First-principles data

AgAlPbSe₄ in I-4 by r²SCAN → electron band mass 0.15 m₀
C16H6Cl2N4 in P21/c, at 3 GPa by rVV10 → electron band mass 1.71 m₀
CsMg₂Zn₂As₃ in Pmmm by PBEsol → electron band mass 0.13 m₀
Si₂HCl₅ in P2₁/c, +1.2% uniaxial strain along [001] by LDA → electron band mass 2.37 m₀
C₂H₄O₂SSe in Pc, at 4.5 GPa by rVV10 → electron band mass 0.81 m₀
Cs₂KRbMg₂Cd₂Sb₄ in Fmm2 by TASK → electron band mass 0.23 m₀
In₅GaAlN₇ in R3m, -1% uniaxial strain along [0001] by MS0 → electron band mass 0.11 m₀
α-UH₂O₄, +3% biaxial strain in the (100) plane by PBEsol (remark: doubtful) → electron band mass 4.08 m₀
Al₂GeSe in I-42d, -2.4% biaxial strain in the (001) plane by MS1 → electron band mass 0.34 m₀
Hf₂Sn₃S₄Se₆ in P3m1 by rev-vdW-DF2 → electron band mass 0.49 m₀
KNbO3 in P4mm, +5.4% shear strain between [110] and [001] by vdW-DF2 (remark: doubtful: the cells may differ in a second way, such as a distortion that only some of them made, so their differences needn't come from the stated change) → electron band mass 0.61 m₀
C₄H₁₀Se in P1 by TM → electron band mass 1.01 m₀
MgIn2SeSTe2 in Pc by r²SCAN → electron band mass 0.21 m₀
cinnabar-type HgSe in P3221 by r²SCAN+D3(BJ) (remark: doubtful) → electron band mass 0.60 m₀ [measured: HgSe (zinc blende, F-43m): electron mass = 0.03 m_e]
Ba₂AuP in R3m by r²SCAN+D4 → electron band mass 0.43 m₀
Ag2FeGeSe4 in Pmn21 by HISS (remark: not the ground state) → electron band mass 0.15 m₀
InS in Pnnm, -1.5% uniaxial strain along [100] by PBEsol (remark: doubtful: it relaxed to a cell whose proportions differ from the given one's by over 8%) → electron band mass 0.23 m₀ [measured: unstrained InS (orthorhombic, Pnnm): electron mass = 0.4 m_e]
Al₂TaNbO₈ in Cm, -1% biaxial strain in the (100) plane by r²SCAN → electron band mass 1.58 m₀
COS in R3m, at 1.5 GPa by rVV10 → electron band mass 1.34 m₀
Lu₂S₂Te in Immm by rSCAN → electron band mass 0.35 m₀
Sn4AtI7 in Cm by LDA → electron band mass 0.26 m₀
Ag2Zn2AlGaSe6 in P1, -4.5% uniaxial strain along [010] by PBEsol (remark: doubtful: the gap is so narrow that the bands may be inverted) → electron band mass 0.08 m₀
ordered GeSe₀.₅Te₀.₅ in Pmn2₁ by rev-vdW-DF2 (remark: doubtful: the gap is so narrow that the bands may be inverted) → electron band mass 0.25 m₀
Na₃ScCl₆ in R3 by r²SCAN (remark: doubtful) → electron band mass 6.65 m₀